Formula	System	Theory	Remark	Result
amorphous In₂O₃	In atom (bonded to 6 O at 2.12 to 2.40 Å), melt-quench model no. 4, without defects	HSE06 on r2SCAN geometries	such values missed their lab check, which had only other elements; a learned potential made the glass	QCC C_Q for In-115 288 MHz
amorphous indium gallium zinc oxide with an atomic ratio of In:Ga:Zn = 1:4:1	In atom (bonded to 5 O at 2.05 to 2.46 Å), melt-quench model no. 1, without defects	r²SCAN	such values missed their lab check, which had only other elements; a learned potential made the glass	QCC C_Q for In-115 197 MHz; η (EFG) 0.56
amorphous indium gallium zinc oxide with an atomic ratio of In:Ga:Zn = 4:2:3	In atom (bonded to 5 O at 2.06 to 2.28 Å), melt-quench model no. 3, without defects	r2SCAN with semicore states	such values missed their lab check, which had only other elements; a learned potential made the glass	QCC C_Q for In-115 346 MHz
amorphous In-Ga oxide (In:Ga = 1:1)	In atom (bonded to 5 O; to 6 O without the defect; 2.40 Å from the defect) at an O vacancy holding one H (charge +1; as H on metal; the missing O was bonded to 3 In and 1 Ga; nearest metals Ga at 1.8 Å, In at 2.3 Å, In at 2.4 Å, Ga at 3.2 Å and In at 3.3 Å)	r²SCAN	such values missed their lab check, which had only other elements; a learned potential made the glass	QCC C_Q for In-115 -133 MHz; η (EFG) 0.73
amorphous indium gallium zinc oxide with an atomic ratio of In:Ga:Zn = 4:1:1	In atom (bonded to 4 O; to 5 O without the defect; 2.13 Å from the defect) at an O vacancy (charge +2; the missing O was bonded to 2 In and 1 Ga; nearest metals In at 2.1 Å, In at 2.2 Å, Ga at 2.2 Å, In at 3.2 Å and In at 3.9 Å)	HSE06 on r2SCAN geometries	such values missed their lab check, which had only other elements; a learned potential made the glass	QCC C_Q for In-115 312 MHz
amorphous indium gallium zinc oxide with an atomic ratio of In:Ga:Zn = 5:1:6	In atom (bonded to 5 O at 2.09 to 2.54 Å), melt-quench model no. 1, without defects	r²SCAN	such values missed their lab check, which had only other elements; a learned potential made the glass	QCC C_Q for In-115 280 MHz; η (EFG) 0.73
amorphous InGaO_x (In/Ga = 3/1)	In atom (bonded to 5 O at 2.07 to 2.23 Å), melt-quench model no. 4, without defects	r2SCAN with semicore states	such values missed their lab check, which had only other elements; a learned potential made the glass	QCC C_Q for In-115 143 MHz
amorphous InZnO_x (In/Zn = 5/1)	In atom (bonded to 4 O; to 5 O without the defect; 2.68 Å from the defect) at an O vacancy (charge 0; the missing O was bonded to 4 In; nearest metals In at 2.1 Å, In at 2.2 Å, In at 2.6 Å, In at 2.7 Å and Zn at 3.3 Å)	HSE06 on r2SCAN geometries	such values missed their lab check, which had only other elements; a learned potential made the glass; the structure isn't a minimum in HSE06	QCC C_Q for In-115 326 MHz
amorphous InGaZnO4 of low density (5.24 g/cm³)	In atom (bonded to 6 O at 2.09 to 2.38 Å), defect-free, quenched sample 8	r²SCAN	such values missed their lab check, which had only other elements; a learned potential made the glass	QCC C_Q for In-115 203 MHz; η (EFG) 0.86
amorphous InZnO_x (In/Zn = 1/1)	In atom (bonded to 5 O; 3.76 Å from the defect) at an O vacancy holding two H (charge +2; as one H on metal and a hydroxyl; the missing O was bonded to 4 In; nearest metals In at 2.0 Å, In at 2.1 Å, In at 2.4 Å, In at 2.6 Å and In at 3.5 Å)	HSE06 on r2SCAN geometries	such values missed their lab check, which had only other elements; a learned potential made the glass	QCC C_Q for In-115 192 MHz
amorphous InGaO_x (In/Ga = 1/2)	In atom (bonded to 5 O at 2.05 to 2.27 Å), melt-quench model no. 2, without defects	HSE06 on r2SCAN geometries	such values missed their lab check, which had only other elements; a learned potential made the glass	QCC C_Q for In-115 -325 MHz
amorphous In-Ga-Zn oxide (In:Ga:Zn = 2:1:3)	In atom (bonded to 6 O; 2.15 Å from the defect) at an O vacancy (charge +2; the missing O was bonded to 2 In, 1 Ga and 1 Zn; nearest metals In at 2.2 Å, Ga at 2.3 Å, In at 2.3 Å, Zn at 2.9 Å and Zn at 3.4 Å)	r²SCAN	such values missed their lab check, which had only other elements; a learned potential made the glass; includes a lasting rearrangement of the glass	QCC C_Q for In-115 325 MHz; η (EFG) 0.88
amorphous indium gallium zinc oxide with an atomic ratio of In:Ga:Zn = 5:1:3	In atom (with a share of the trapped electrons; neighbours O at 2.22, 2.27, 2.29, 2.31 and 2.31 Å; nearest metal Zn at 2.68 Å; 4.77 Å from the defect) at interstitial H (charge -1; as a hydroxyl; nearest metals Zn at 2.4 Å, Zn at 2.4 Å, In at 2.7 Å, In at 2.7 Å and Ga at 2.7 Å)	LAK on r2SCAN geometries	such values missed their lab check, which had only other elements; a learned potential made the glass; it may ionize in a larger cell; metals trap two of the electrons, and in HSE06 such forms are almost never as stable as charge +1	QCC C_Q for In-115 229 MHz; η (EFG) 0.81
amorphous In-Ga-Zn oxide (In:Ga:Zn = 1:1:2)	In atom (bonded to 6 O at 2.09 to 2.31 Å), defect-free, quenched sample 1	LAK on r2SCAN geometries	such values missed their lab check, which had only other elements; a learned potential made the glass; the sign means little, as η is near 1	QCC C_Q for In-115 217 MHz
amorphous indium gallium zinc oxide with an atomic ratio of In:Ga:Zn = 2:1:2	In atom (bonded to 5 O; 2.50 Å from the defect) at interstitial H (charge +1; as a hydroxyl; nearest metals Zn at 2.4 Å, In at 2.5 Å, Ga at 2.5 Å, Ga at 2.5 Å and Zn at 2.6 Å)	HSE06 on r2SCAN geometries	such values missed their lab check, which had only other elements; a learned potential made the glass	QCC C_Q for In-115 357 MHz
amorphous indium gallium zinc oxide with an atomic ratio of In:Ga:Zn = 3:1:2	In atom (bonded to 6 O at 2.18 to 2.35 Å), melt-quench model no. 6, without defects	r²SCAN	such values missed their lab check, which had only other elements; a learned potential made the glass	QCC C_Q for In-115 185 MHz; η (EFG) 0.63
amorphous InGaO_x (In/Ga = 1/5)	In atom (bonded to 6 O; 4.00 Å from the defect) at an O vacancy (charge 0; the missing O was bonded to 3 Ga; nearest metals Ga at 1.5 Å, Ga at 1.6 Å, Ga at 2.2 Å, Ga at 3.5 Å and Ga at 3.9 Å)	LAK on r2SCAN geometries	such values missed their lab check, which had only other elements; a learned potential made the glass	QCC C_Q for In-115 -249 MHz
amorphous InZnO_x (In/Zn = 2/1)	In atom (bonded to 6 O; 3.00 Å from the defect) at an O vacancy holding one H (charge -1; as H on metal; the missing O was bonded to 3 In; nearest metals In at 1.5 Å, In at 2.1 Å, In at 2.4 Å, Zn at 2.4 Å and In at 3.6 Å)	r²SCAN	such values missed their lab check, which had only other elements; a learned potential made the glass; it may ionize in a larger cell; metals trap two of the electrons, and in HSE06 such forms are almost never as stable as charge +1; includes a lasting rearrangement of the glass	QCC C_Q for In-115 -206 MHz; η (EFG) 0.71
amorphous In-Zn oxide (In:Zn = 1:2)	In atom (bonded to 5 O; to 6 O without the defect; 2.62 Å from the defect) at an O vacancy holding two H (charge 0; as two H on metals; the missing O was bonded to 4 In; nearest metals In at 2.3 Å, In at 2.6 Å, In at 2.6 Å, In at 2.8 Å and Zn at 3.0 Å)	HSE06 on r2SCAN geometries	such values missed their lab check, which had only other elements; a learned potential made the glass	QCC C_Q for In-115 374 MHz
amorphous indium gallium zinc oxide with an atomic ratio of In:Ga:Zn = 2:1:1	In atom (bonded to 7 O; to 6 O without the defect; 2.64 Å from the defect) at interstitial H (charge -1; as a hydroxyl; nearest metals Ga at 2.4 Å, In at 2.5 Å, In at 2.6 Å, Zn at 2.7 Å and In at 3.0 Å)	LAK on r2SCAN geometries	such values missed their lab check, which had only other elements; a learned potential made the glass; it may ionize in a larger cell; metals trap two of the electrons, and in HSE06 such forms are almost never as stable as charge +1	QCC C_Q for In-115 145 MHz
amorphous indium gallium zinc oxide with an atomic ratio of In:Ga:Zn = 10:1:1	In atom (bonded to 4 O; to 5 O without the defect; 2.30 Å from the defect) at an O vacancy (charge +2; the missing O was bonded to 3 In; nearest metals In at 2.1 Å, In at 2.3 Å, In at 2.5 Å, In at 2.9 Å and In at 3.4 Å)	HSE06 on r2SCAN geometries	such values missed their lab check, which had only other elements; a learned potential made the glass	QCC C_Q for In-115 223 MHz
amorphous InZnO_x (In/Zn = 1/3)	In atom (bonded to 6 O; 3.72 Å from the defect) at an O vacancy holding one H (charge +1; as H on metal; the missing O was bonded to 4 Zn; nearest metals Zn at 1.7 Å, Zn at 2.0 Å, Zn at 2.4 Å, Zn at 2.6 Å and Zn at 3.4 Å)	LAK on r2SCAN geometries	such values missed their lab check, which had only other elements; a learned potential made the glass; includes a lasting rearrangement of the glass	QCC C_Q for In-115 -127 MHz
amorphous InGaO_x (In/Ga = 2/1)	In atom (bonded to 6 O at 2.05 to 2.45 Å), melt-quench model no. 2, without defects	r2SCAN with semicore states	such values missed their lab check, which had only other elements; a learned potential made the glass	QCC C_Q for In-115 357 MHz
amorphous indium gallium zinc oxide with an atomic ratio of In:Ga:Zn = 3:1:1	In atom (bonded to 6 O at 2.06 to 2.37 Å), melt-quench model no. 2, without defects	r2SCAN with semicore states	such values missed their lab check, which had only other elements; a learned potential made the glass	QCC C_Q for In-115 -326 MHz
amorphous In-Ga-Zn oxide (In:Ga:Zn = 2:3:1)	In atom (bonded to 5 O; 2.93 Å from the defect) at interstitial H (charge +1; as a hydroxyl; nearest metals In at 2.7 Å, In at 2.8 Å, In at 2.9 Å, In at 2.9 Å and In at 3.0 Å)	r²SCAN	such values missed their lab check, which had only other elements; a learned potential made the glass; the sign means little, as η is near 1	QCC C_Q for In-115 -68 MHz; η (EFG) 0.91